DFT results

At the MS1 level, AgCd2GaTe4 (I-42m) (-0.5% biaxial strain parallel to (001)) shows an energy relative to the unstrained cell of 0.363 meV/atom and a mean in-plane stress, positive in tension of -0.254 GPa.
According to EAM (force field), L1₂-ordered Pt3Ag (-1.6% strain applied along the [001] axis) has an energy relative to the unstrained cell of 1.608 meV/atom and a uniaxial stress, positive in tension of -2.123 GPa.
At the r2SCAN level, wurtzite boron nitride (under +1.5% shear between [11-20] and [1-100]) shows an energy relative to the unstrained cell of 1.742 meV/atom and a shear stress of 6.312 GPa.
At the GFN1-xTB (tight binding) level, titanium (P6/mmm) (+1.2% strain applied along the [1-100] axis) shows an energy relative to the unstrained cell of 1.692 meV/atom and a uniaxial stress, positive in tension of 1.778 GPa.
According to PET-OMat-S (machine-learned potential), TaCr2 (Fd-3m) (+0.75% biaxial strain parallel to (111)) has an energy relative to the unstrained cell of 1.612 meV/atom and a mean in-plane stress, positive in tension of 2.456 GPa.
At the HSE06 level, In4AsPBi2 (I-4) (+0.75% biaxial strain parallel to (001)) shows an energy relative to the unstrained cell of 0.504 meV/atom and a mean in-plane stress, positive in tension of 0.351 GPa.
According to MEAM (force field), PdAl (P213) (under +2.25% shear between [110] and [001]) has an energy relative to the unstrained cell of 0.838 meV/atom and a shear stress of 0.880 GPa.
At the PBEsol level, RbK2TlBr4 (P2/m) (+3.6% biaxial strain parallel to (001)) shows an energy relative to the unstrained cell of 5.110 meV/atom and a mean in-plane stress, positive in tension of 0.611 GPa.
According to optB88-vdW, silver sesquioxide (Fdd2) (-2% biaxial strain parallel to (100)) (remark: doubtful: it relaxed to a cell whose proportions differ from the given one's by over 8%) has an energy relative to the unstrained cell of 5.059 meV/atom and a mean in-plane stress, positive in tension of -3.225 GPa.
At the PBEsol level, AlGe2Sb (I-42d) (-0.8% biaxial strain parallel to (001)) shows an energy relative to the unstrained cell of 0.995 meV/atom and a mean in-plane stress, positive in tension of -0.765 GPa.
At the PBEsol level, alpha-plumbic oxide (Pbcn) (-0.5% strain applied along the [100] axis) shows an energy relative to the unstrained cell of 0.090 meV/atom and a uniaxial stress, positive in tension of -0.415 GPa.
At the GFN1-xTB (tight binding) level, TiPd7 (I4/mmm) (+2.4% biaxial strain parallel to (100)) shows an energy relative to the unstrained cell of 6.984 meV/atom and a mean in-plane stress, positive in tension of 2.893 GPa.